Computed values

Li-Sc co-doped wurtzite ZnO with 16.7% Li and 16.7% Sc on the cation sites, stress-free, one quasi-random Zn32Li8Sc8O48 cell; LDA (remark: the same calculation in r2SCAN+rVV10 missed its lab check); electronic dielectric constant in the basal plane 4.30; high-frequency relative permittivity ε∞ along c 4.39